Simulation summary

VPdPt6 (space group P4/mmm) by DFT (r2SCAN) → log moment slope with log volume 3.25, hydrostatic bulk modulus 252 GPa
MnFeCo4Ga2 (space group R-3m) by DFT (r2SCAN) → log moment slope with log volume 1.06, hydrostatic bulk modulus 186 GPa
IrMgBi₂O₆ (space group P2₁/c) by DFT (r2SCAN) → log moment slope with log volume 0.06, hydrostatic bulk modulus 106 GPa
RhFeCa₂O₆ (space group P1̄) by r2SCAN+U → log moment slope with log volume 0.22, hydrostatic bulk modulus 170 GPa
hexavanadium tridecaoxide (V₆O₁₃) (space group Cm) by r2SCAN+U → log moment slope with log volume -0.06, hydrostatic bulk modulus 170 GPa
Mn₄WNb (space group P3̄m1) by DFT (r2SCAN) → log moment slope with log volume 1.96, hydrostatic bulk modulus 122 GPa
Ni₂Lu₇Te₂ (space group Imm2) by DFT (r2SCAN) → log moment slope with log volume 9.62, hydrostatic bulk modulus 68.6 GPa
PtKO₃ (space group R3̄) by DFT (r2SCAN) → log moment slope with log volume 0.03, hydrostatic bulk modulus 75.5 GPa
Ir₂Co (space group Cm) by DFT (r2SCAN) → log moment slope with log volume 0.83, hydrostatic bulk modulus 308 GPa
RhGeO₄ (space group I4₁md) by DFT (r2SCAN) → log moment slope with log volume 0.09, hydrostatic bulk modulus 256 GPa
AuMnSrP (space group P4/nmm) by DFT (r2SCAN) → log moment slope with log volume 0.53, hydrostatic bulk modulus 57.4 GPa
YCa₃ (space group P4/nmm) by DFT (r2SCAN) → log moment slope with log volume 0.75, hydrostatic bulk modulus 21.4 GPa
ScBa₈ (space group I4/mmm) by DFT (r2SCAN) → log moment slope with log volume 0.73, hydrostatic bulk modulus 8.8 GPa
ScZnGa (space group Imm2) by DFT (r2SCAN) → log moment slope with log volume -3.15, hydrostatic bulk modulus 85.8 GPa
FeCoB2 (space group Amm2) by DFT (r2SCAN) → log moment slope with log volume 2.24, hydrostatic bulk modulus 283 GPa
Sc4CoRu2Sn (space group R-3m) by DFT (r2SCAN) → log moment slope with log volume 1.97, hydrostatic bulk modulus 118 GPa